Relaxed structures from a DFT study of the reaction F* + H* → HF(g) (recombinative desorption) at two top atoms that face each other across a trough (Si-F and Ge-H) on otherwise H-covered Si(110)

They can include metastable forms and reference structures, such as a clean host or a free molecule. Learned potentials proposed many of the starting structures, and made any amorphous part.

A slab (FGeH23Si59), relaxed in r2SCAN+rVV10 with the first 24 atoms held:
84
Lattice="11.5311 0 0 0 10.8716 0 0 0 25" pbc="T T F"
H 0 0.499 6
H 3.844 0.499 6
H 7.687 0.499 6
H 1.922 3.578 6
H 5.766 3.578 6
H 9.609 3.578 6
H 0 5.934 6
H 3.844 5.934 6
H 7.687 5.934 6
H 1.922 9.014 6
H 5.766 9.014 6
H 9.609 9.014 6
Si 0 1.359 7.217
Si 3.844 1.359 7.217
Si 7.687 1.359 7.217
Si 1.922 2.718 7.217
Si 5.766 2.718 7.217
Si 9.609 2.718 7.217
Si 0 6.795 7.217
Si 3.844 6.795 7.217
Si 7.687 6.795 7.217
Si 1.922 8.154 7.217
Si 5.766 8.154 7.217
Si 9.609 8.154 7.217
Si 1.922 4.078 9.13
Si 5.765 4.08 9.127
Si 9.609 4.08 9.129
Si 0 5.436 9.13
Si 3.843 5.437 9.131
Si 7.687 5.436 9.131
Si 1.921 9.512 9.131
Si 5.765 9.512 9.132
Si 9.61 9.512 9.129
Si -0.001 10.87 9.129
Si 3.843 10.869 9.129
Si 7.688 10.869 9.128
Si 3.842 1.358 11.047
Si 7.69 1.36 11.043
Si 11.528 1.361 11.045
Si 1.92 2.716 11.047
Si 5.766 2.711 11.039
Si 9.609 2.722 11.047
Si 0 6.796 11.05
Si 7.687 6.796 11.05
Si 9.609 8.155 11.048
Si 3.842 6.794 11.052
Si 1.921 8.154 11.051
Si 5.765 8.153 11.052
Si 3.846 -0.001 12.966
Si 7.686 0.004 12.961
Si 11.528 0.006 12.966
Si 1.92 4.072 12.967
Si 5.767 4.076 12.954
Si 9.608 4.078 12.969
Si 0 5.437 12.97
Si 3.841 5.425 12.964
Si 7.688 5.438 12.971
Si 1.917 9.518 12.969
Si 5.768 9.513 12.972
Si 9.609 9.515 12.967
Si 3.838 1.363 14.883
Si 7.694 1.364 14.881
Si 11.528 1.368 14.88
Si 1.918 2.71 14.882
Si 5.766 2.699 14.858
Si 9.61 2.714 14.882
Ge 3.842 6.806 14.912
Si 7.693 6.801 14.885
Si 11.525 6.807 14.88
Si 9.607 8.148 14.877
Si 1.894 8.168 14.888
Si 5.793 8.163 14.893
H 3.846 0.486 16.093
H 7.689 0.485 16.09
H 11.526 0.491 16.09
H 1.918 3.586 16.093
H 9.61 3.587 16.094
H 7.697 5.927 16.096
H 11.526 5.936 16.095
H 1.882 9.047 16.096
H 5.803 9.044 16.1
H 9.609 9.023 16.09
F 5.766 3.658 16.163
H 3.838 5.904 16.154

A slab (GeH22Si59), relaxed in r2SCAN+rVV10 with the first 24 atoms held:
82
Lattice="11.5311 0 0 0 10.8716 0 0 0 25" pbc="T T F"
H 0 0.499 6
H 3.844 0.499 6
H 7.687 0.499 6
H 1.922 3.578 6
H 5.766 3.578 6
H 9.609 3.578 6
H 0 5.934 6
H 3.844 5.934 6
H 7.687 5.934 6
H 1.922 9.014 6
H 5.766 9.014 6
H 9.609 9.014 6
Si 0 1.359 7.217
Si 3.844 1.359 7.217
Si 7.687 1.359 7.217
Si 1.922 2.718 7.217
Si 5.766 2.718 7.217
Si 9.609 2.718 7.217
Si 0 6.795 7.217
Si 3.844 6.795 7.217
Si 7.687 6.795 7.217
Si 1.922 8.154 7.217
Si 5.766 8.154 7.217
Si 9.609 8.154 7.217
Si 1.922 4.076 9.13
Si 5.763 4.088 9.12
Si 9.611 4.077 9.131
Si 0.001 5.438 9.133
Si 3.839 5.439 9.129
Si 7.69 5.437 9.131
Si 1.919 9.511 9.133
Si 5.765 9.509 9.137
Si 9.611 9.512 9.13
Si 0.001 10.87 9.128
Si 3.843 10.867 9.127
Si 7.687 10.867 9.127
Si 3.837 1.356 11.049
Si 7.694 1.358 11.047
Si 1.916 2.716 11.049
Si 5.766 2.701 11.024
Si 9.618 2.713 11.048
Si 7.687 6.8 11.047
Si 9.609 8.156 11.049
Si 0.004 1.348 11.052
Si 0.002 6.794 11.057
Si 3.835 6.785 11.054
Si 5.756 8.149 11.057
Si 1.926 8.156 11.054
Si 5.746 4.154 12.905
Si 3.844 10.838 12.947
Si 7.674 10.847 12.948
Si 1.937 4.083 12.957
Si 9.616 4.078 12.961
Si 0.008 5.441 12.983
Si 3.824 5.482 13.008
Si 7.709 5.452 12.971
Si 1.921 9.467 13.012
Si 5.761 9.477 13.005
Si 9.618 9.505 12.981
Si 0.014 10.854 12.971
Si 5.744 2.566 14.572
Si 3.8 1.356 14.878
Si 7.704 1.368 14.877
Si 11.528 1.354 14.877
Si 1.898 2.726 14.876
Si 9.621 2.719 14.876
Si 0.027 6.812 14.892
Si 7.684 6.815 14.884
Si 2.005 8.073 14.915
Si 5.715 8.082 14.906
Si 9.621 8.133 14.887
Ge 3.874 6.557 15.157
H 3.921 0.5 16.094
H 7.593 0.512 16.094
H 11.528 0.497 16.101
H 1.921 3.572 16.106
H 9.608 3.574 16.1
H 7.707 5.899 16.067
H 11.515 5.912 16.086
H 1.922 8.999 16.09
H 5.791 8.999 16.088
H 9.614 9.024 16.088
